Calculations on LaAl2Zn2 in P-3m1 with SevenNet-l3i5 (machine-learned potential) (remark: without LO-TO splitting) yield a highest zone-center phonon frequency of 253 cm-1.

Calculations on chalcopyrite AgAlSe2 with LDA (remark: without LO-TO splitting) yield a highest zone-center phonon frequency of 365 cm-1.

With PBEsol, we obtain for LuAlZr2O7 in Imma (remark: without LO-TO splitting) a highest zone-center phonon frequency of 891 cm-1.

With r2SCAN, we obtain for TiRuIrAl in P4mm (at 9 GPa) (remark: without LO-TO splitting) a highest zone-center phonon frequency of 432 cm-1.

Calculations on Ti4Si3Ge in P2/m with SevenNet-l3i5 (machine-learned potential) (remark: doubtful; without LO-TO splitting) yield a highest zone-center phonon frequency of 321 cm-1.

Calculations on GaAlP2 in P3m1 (in the unit cell of GaAlAs2) with PBE+D3(BJ) (remark: without LO-TO splitting) yield a highest zone-center phonon frequency of 384 cm-1.

With PBEsol, we obtain for InGaPSb in Pmm2 (remark: without LO-TO splitting) a highest zone-center phonon frequency of 300 cm-1.

With SevenNet-0+D3(BJ) (machine-learned potential), we obtain for Ag2Nb4O11 in C2/m (remark: without LO-TO splitting) a highest zone-center phonon frequency of 937 cm-1.